MgMnSe$_2$ [R$\bar{3}$m] by r²SCAN + SOC -> Mn orbital magnetic moment (spin quantization axis along [0.50 1 0.21]) 0.012 μB, Mn orbital magnetic moment (spin quantization axis along [0.50 1 −0.15]) 0.012 μB
VRh5Pt6 [Immm] by r²SCAN + SOC -> orbital moment per V atom (M ∥ a) 0.028 μB, orbital magnetic moment of vanadium with spins along the b axis 0.002 μB
Mn2GeC [P63/mmc] by r²SCAN + SOC -> Mn orbital moment for magnetization along the c axis 0.005 μB, orbital moment per Mn atom (M ∥ a) 0.012 μB
Zn2MnF6 [R3] by r²SCAN + SOC -> Mn orbital moment for magnetization along the c axis 0.002 μB, orbital moment per Mn atom (M ∥ a) 0.002 μB
Zr$_3$MnAl$_3$Ge$_2$ [P$\bar{6}$2m] by r²SCAN + SOC -> m$_{orb}$(Mn) for M ∥ [210] 0.020 μB, Zr orbital moment for magnetization along the c axis -0.012 μB, Mn orbital moment for magnetization along the c axis 0.028 μB
Nb$_3$MoMn$_2$ [P4/mmm] by r²SCAN + SOC -> Mn orbital moment for magnetization along the c axis 0.011 μB, orbital moment per Mn atom (M ∥ a) 0.011 μB
Ti$_2$CoIr$_2$CuGa$_2$ [P$\bar{4}$m2] by r²SCAN + SOC -> Co orbital moment for magnetization along the c axis 0.036 μB, orbital moment per Co atom (M ∥ a) 0.036 μB
CaMnSe2 [P-3m1] by r²SCAN + SOC -> Mn orbital magnetic moment (spin quantization axis along [0.50 1 0.19]) 0.012 μB, Mn orbital magnetic moment (spin quantization axis along [−0.36 −0.72 1]) 0.012 μB